DFT (LDA) gives CuAsSe2 (Pnma) (remark: doubtful: the gap is so narrow that the bands may be inverted) a hole mass (harmonic mean over directions) of 0.270 m_e.

r2SCAN+D3(BJ) predicts that a 2D sheet of As₂S₂Se (P2₁/c) (1 monolayer) has a hole mass (harmonic mean over directions) of 1.241 m_e.

BEEF-vdW predicts that La₄H₈BrCl₃ (Pm) has a hole mass (harmonic mean over directions) of 0.666 m_e and an energy of mixing from LaH2Br and LaH2Cl in the R-3m structure of 0.652 meV/atom.

MS0 predicts that Sc₂GaAlO₆ (R-3) has a hole mass (harmonic mean over directions) of 1.206 m_e.

rev-vdW-DF2 gives MgCuP (P63mc) a hole mass (harmonic mean over directions) of 0.204 m_e.

SOGGA predicts that YZnAsO (R-3m) has a hole mass (harmonic mean over directions) of 0.282 m_e.

DFT-PBEsol predicts that LaCrCl₅F (I4mm) (remark: doubtful) has a hole mass (harmonic mean over directions) of 3.089 m_e.

r2SCAN+SOC gives PbCd₂ZnSe₄ (Cm) a hole mass (harmonic mean over directions) of 0.394 m_e.

DFT-PBEsol predicts that Sb₂Ga₂O₄SeS (I4mm) has a hole mass (harmonic mean over directions) of 0.602 m_e and a highest zone-centre vibration of the computed cell of 606.1 cm⁻¹.

DFT-HSE06 gives BaPbHfZrO₆ (F-43m) (remark: doubtful) a hole mass (harmonic mean over directions) of 1.512 m_e.

AM05 gives Li₂Al₂SeTe₃ (C2) a hole mass (harmonic mean over directions) of 0.476 m_e.

HISS+SOC gives SrLaCuSe3 (P21/m) (remark: doubtful) a hole mass (harmonic mean over directions) of 0.846 m_e.